Computed values

Interstitial He in Ta2Ge in Pnma was studied in DFT-r2SCAN, where its E_bind (single He interstitial) equals -3.94 eV, its relaxation volume of one He interstitial equals 8.3 Å³ and its change in total cell magnetisation on addition of one helium atom equals 0.00 μ_B.
The point defect Heᵢ in Nb₃AlC₂ in P6₃/mmc was studied in DFT-r2SCAN, where its E_bind (single He interstitial) equals -3.56 eV, its relaxation volume of one He interstitial equals 7.2 Å³ and its change in total cell magnetisation on addition of one helium atom equals 0.00 μ_B.
Interstitial He in HgZn3O4 in Pmn21 was studied in DFT-r2SCAN, where its E_bind (single He interstitial) equals -1.00 eV, its relaxation volume of one He interstitial equals 2.7 Å³ and its change in total cell magnetisation on addition of one helium atom equals 0.00 μ_B.
Interstitial He in SrNbO3 in Pnma was studied in DFT-r2SCAN, where its E_bind (single He interstitial) equals -1.47 eV, its relaxation volume of one He interstitial equals 4.2 Å³ and its change in total cell magnetisation on addition of one helium atom equals 0.00 μ_B.
Interstitial He in SrCu2O4 in I41/a was studied in DFT-r2SCAN, where its E_bind (single He interstitial) equals -1.46 eV, its relaxation volume of one He interstitial equals 6.2 Å³ and its change in total cell magnetisation on addition of one helium atom equals 0.00 μ_B.
The point defect Heᵢ in NiRhAs in P4/nmm was studied in DFT-r2SCAN, where its E_bind (single He interstitial) equals -3.48 eV, its relaxation volume of one He interstitial equals 9.1 Å³ and its change in total cell magnetisation on addition of one helium atom equals 0.00 μ_B.
Within DFT-r2SCAN, the point defect Heᵢ in ZnRuO₄ in P2/c is found to have an E_bind (single He interstitial) of -1.31 eV, a relaxation volume of one He interstitial of 3.9 Å³ and a change in total cell magnetisation on addition of one helium atom of 0.00 μ_B.